Simulation summary

Within r2SCAN+rVV10//rev-vdW-DF2, the decomposition of surface-bound CH$_{3}$ to surface-bound CH$_{2}$ and hydrogen adatom on Rh(100) (remark: not checked against measurements) is found to have a reaction energy at infinite separation of the adsorbed species of -0.33 eV.
An N atom (bonded to O, and to 3 Al of the surface) of intact adsorbed NO on bare Al(111) (coverage 0.91 per nm²) was studied in r2SCAN on r2SCAN+rVV10 geometries (remark: at best metastable, as a reacted form is lower), where its Q$_{Bader}$ of N (ground state) equals -1.45 e, its Bader charge on N in the core-hole state, including the charge of the hole equals -1.17 e and its Bader electrons gained by the adsorbate upon core-hole creation (overestimates the charge transfer) equals 0.54.
Within r2SCAN, CoSi$_{2}$ (Fm$\bar{3}$m) (fluorite structure, (110)[1$\bar{1}$0] shear, other stress components relaxed) (remark: past the first instability in r2SCAN) is found to have a strain perpendicular to the slip plane at a shear strain of 42% of 6.3 %, a strain perpendicular to the slip plane at a shear strain of 45.5% of 7.6 %, a strain perpendicular to the slip plane at a shear strain of 49% of 9.1 %, a strain perpendicular to the slip plane at a shear strain of 50.5% of 9.9 %, a strain perpendicular to the slip plane at a shear strain of 52.5% of 11.0 % and a strain perpendicular to the slip plane at a shear strain of 56% of 13.0 %.
A C atom (in C6H17N2OZr; bonded to 3 H and N; C-N 1.44 Å) of the adsorbed product of the step O-Zr(NEtMe)3* + H2O → O-Zr(NEtMe)2(OH)* + HNEtMe (earlier: Zr(NEtMe)4 binds at O-H and loses NEtMe as HNEtMe) on α-cristobalite SiO2(101) with 4.9 single silanols per nm² (coverage 0.61 per nm²) was studied in PBEsol ΔSCF on r2SCAN+rVV10 geometries (remark: not checked against measurements; the product may have lower forms), where its ΔE$_{B}$ C 1s relative to Zr(NEtMe)4 in the gas phase, C with 3 H and N neighbours, averaged over 4 atoms equals -0.08 eV.
Within r2SCAN with HSE06 band edges, Ca$_{Be}$ in bromellite (BeO) (using elemental reference phases for the atomic chemical potentials) (remark: not converged with the cell's size; not checked against measurements) is found to have a midgap formation energy of 3.39 eV and an equilibrium charge state for a mid-gap Fermi level of 0.00 e.
Zn$_{0.67}$Mg$_{0.33}$O (wurtzite), Ca content 8.33% of cation sites (zero stress, one Zn$_{28}$Mg$_{16}$Ca$_{4}$O$_{48}$ SQS supercell, best unconstrained minimum-energy path found for switching 48 f.u.) was studied in r2SCAN (remark: not checked against measurements; its saddle is one of uniform reversal), where its switching barrier E$_{b}$ equals 46.6 meV per formula unit.
The reaction W-O + H2S → W-SH + H-O of one molecule with one W-O bond in amorphous phase of WO$_{3}$ (for one representative 1.93 Å W–O bond, attacked W coordinated by 6 O, leaving O by 2 W, W–O–W angle 109°) was studied in transition-state theory on r2SCAN+rVV10 (remark: not checked against measurements; a learned potential made the glass; its cells are open ones, with large voids; the attacked bond doesn't fully break; a higher saddle may lie on the way; no tunnelling or back reaction), where its log10(A/s⁻¹) at 25 °C (ZPE term included in A) equals 11.8, its log10(A/s⁻¹) at 400 °C (ZPE term included in A) equals 11.2 and its log10(A/s⁻¹) at 900 °C (ZPE term included in A) equals 11.0.
The reaction Ti-O + HBr → Ti-Br + H-O of one molecule with one Ti-O bond in amorphous phase of TiO$_{2}$ (for one 1.92 Å Ti–O bond chosen for its low-energy transition state, attacked Ti coordinated by 5 O, leaving O by 3 Ti, Ti–O–Ti angles 101° and 131° to that bond) was studied in r2SCAN+rVV10 (remark: a learned potential made the glass), where its calculated E$_{g}$ (Γ point, unreacted cell without the molecule) equals 3.00 eV.
Within HSE06, a Mg$_{Al}$-Mg$_{Al}$ pair in theta-Al$_{2}$O$_{3}$ (C2/m) (charge 0, spin 1, on the Al site with 6 O at a mean 1.93 Å and the Al site with 6 O at a mean 1.93 Å, about Ci symmetry, nucleus: Al with 4 O at 1.73 to 1.82 Å, 1.82 Å from the atom with the most spin, mean of 2 alike) (remark: the isotropic part lacks core polarization) is found to have an isotropic ²⁷Al HFCC of -11.4 MHz and a b(²⁷Al) = (A$_{∥}$ − A$_{iso}$)/2 of 0.73 MHz.
a shorted capacitor of polar (Pca21) HfO2 (001) between Mo(110) electrodes (8 cation planes thick, bcc Mo strained to fit the film, abrupt single-domain model, polarization counted from cubic fluorite, with 1 O added for each outermost cation at its top interface, polarized toward the top interface) was studied in LDA on r2SCAN+rVV10 geometries (remark: the same calculation in HSE06 missed its lab check), where its electron injection barrier at the electrode from which the polarization points away equals 1.52 eV, its electron barrier height for polarization directed toward the interface equals 1.57 eV, its depth of the valence-band maximum below the electrode Fermi level (P away from the interface) equals 2.77 eV and its p-type Schottky barrier with polarisation pointing towards the interface equals 2.72 eV.
An O atom (bonded to 1 In, 1 Ga and 1 Zn; 3.24 Å from the defect) at an O vacancy with one H 2.7 Å away (charge -1; as H on metal; the missing O was bonded to 1 In, 1 Ga and 1 Zn; the metals nearest to the vacant site are Zn at 1.8 Å, In at 1.8 Å, In at 2.8 Å, In at 2.9 Å and Ga at 3.1 Å) in amorphous In-Ga-Zn oxide (In:Ga:Zn = 4:2:3) was studied in r2SCAN (remark: not checked against measurements; a learned potential made the glass; metals trap two of the electrons, and in HSE06 such forms are almost never as stable as charge +1; without the cell's charged background, about 0.2 eV higher per unit of positive charge; with the core hole its sign may differ), where its O 1s BE shift (initial state only) vs. mean O BE of the defect-free film equals 0.02 eV and its ΔE$_{B}$(O 1s, initial state) with respect to the same site in the defect-free cell equals 0.30 eV.
Within RPBE on r2SCAN geometries, N-site Ag in tetragonal Ta4N3 (No. 139) (vacancy-ordered rock-salt structure, lowest-energy inequivalent site) (remark: not checked against measurements) is found to have an Ag impurity formation energy, referenced to bulk Ag and N$_{2}$ of 8.00 eV.
Within LAK ΔSCF on r2SCAN geometries, an O atom (neighbours Ga at 1.94 Å (which has 4 O), Ga at 2.00 Å (4 O), In at 2.16 Å (6 O), In at 2.52 Å (6 O); 1.98 Å from the defect) at an O vacancy (charge 0; the missing O was bonded to 1 In and 2 Ga; nearest metals In at 1.6 Å, Ga at 1.8 Å, Ga at 2.1 Å, In at 2.9 Å and In at 3.6 Å) in amorphous indium gallium zinc oxide with an atomic ratio of In:Ga:Zn = 2:3:1 (remark: not checked against measurements; a learned potential made the glass) is found to have a ΔBE(O 1s) relative to the O mean in the defect-free film of 0.11 eV.
Within RPBE, an B atom in an interstitial site at the Σ5 (310) symmetric tilt grain boundary with tilt axis [001] in fluorite NiSi$_{2}$ (1 solute atom per 0.92 nm²) (remark: not checked against measurements; on the faces it's nearly two separate defects; the fracture surfaces are metastable; the cut leaves faces that lie above the crystal's plain ones) is found to have a Rice-Wang embrittlement energy per solute atom, signed negative for embrittlers and positive for cohesion enhancers, solute not redistributed after cleavage of 0.19 eV.
Within PBE0-D3(BJ)//ωB97X-D3(BJ), the gas-phase dissociation Co(NH2)(iPr-amd) → Co(NH2) + iPr-amd (iPr-amd: N,N'-diisopropylacetamidinato) (remark: not checked against measurements) is found to have a D_0 of 3.94 eV.
2 H added to a regular As-As bond near the interface of Al$_{2}$O$_{3}$ on the As-terminated (001) face of GaAs (depth 1.0 Å in the GaAs, upper As-terminated (001) face against Al$_{2}$O$_{3}$, interface 1) was studied in HSE06 (remark: one site in one model), where its net spin polarization N↑ − N↓ in charge state +1 equals 1 μB and its maximum on-site spin moment from Hirshfeld partitioning, on As, charge state +1 equals 0.71 μB.